Y3CuGe2 (Pnma) | r²SCAN | first-neighbor distance r(Cu–Ge) 2.51 Å | first-neighbor distance r(Y–Cu) 2.82 Å | first-neighbor distance r(Y–Ge) 2.96 Å
SrAuSn4 (Cmcm) | r²SCAN | first-neighbor distance r(Au–Sn) 2.77 Å | shortest Sn–Sn bond length 3.15 Å | first-neighbor distance r(Sr–Sn) 3.45 Å
ZrNbCr4 (F-43m) | r²SCAN | shortest Cr–Cr bond length 2.47 Å | first-neighbor distance r(Nb–Cr) 2.90 Å | first-neighbor distance r(Zr–Cr) 2.91 Å
FeRh5 (C2/m, #12) | r²SCAN | first-neighbor distance r(Fe–Rh) 2.62 Å | shortest Rh–Rh bond length 2.65 Å
AgMnF5 (C2/c, #15) | r²SCAN+U | first-neighbor distance r(Mn–F) 1.83 Å | first-neighbor distance r(Ag–F) 2.16 Å
Cr(SO4)F (P-1, #2) | r²SCAN+U | first-neighbor distance r(S–O) 1.47 Å | first-neighbor distance r(Cr–F) 1.91 Å
RbKOsF6 (P312) | r²SCAN | first-neighbor distance r(Os–F) 1.95 Å | first-neighbor distance r(K–F) 2.61 Å | first-neighbor distance r(Rb–F) 2.84 Å
Ba3AgGa (C2/m, #12) | r²SCAN | shortest Ga–Ga bond length 2.61 Å | shortest Ag–Ag bond length 2.99 Å | first-neighbor distance r(Ba–Ga) 3.37 Å | first-neighbor distance r(Ba–Ag) 3.41 Å
Y2Cu3Al (Fmmm, #69) | r²SCAN | first-neighbor distance r(Cu–Al) 2.45 Å | first-neighbor distance r(Y–Cu) 3.02 Å
TiTa3Cr8 (P3m1, #156) | r²SCAN | shortest Cr–Cr bond length 2.38 Å | first-neighbor distance r(Ta–Cr) 2.82 Å | first-neighbor distance r(Ti–Cr) 2.83 Å
Li2B24C (P-4n2, #118) | r²SCAN | first-neighbor distance r(B–C) 1.65 Å | shortest B–B bond length 1.70 Å | first-neighbor distance r(Li–B) 2.02 Å
BiOSe (I4/mmm) | r²SCAN | shortest Se–Se bond length 2.35 Å | first-neighbor distance r(Bi–O) 2.36 Å
TaMnSi (P-62m, #189) | r²SCAN | first-neighbor distance r(Mn–Si) 2.38 Å | first-neighbor distance r(Ta–Si) 2.62 Å
Ti6PtAl2 (P-62m) | r²SCAN | first-neighbor distance r(Ti–Pt) 2.57 Å | first-neighbor distance r(Ti–Al) 2.76 Å
LiRh2Si2 (P4/mbm, #127) | r²SCAN | first-neighbor distance r(Rh–Si) 2.45 Å | first-neighbor distance r(Li–Si) 2.68 Å
Mn2Ni5Ga (I4/mmm, #139) | r²SCAN | first-neighbor distance r(Ni–Ga) 2.48 Å | shortest Ni–Ni bond length 2.48 Å | first-neighbor distance r(Mn–Ni) 2.53 Å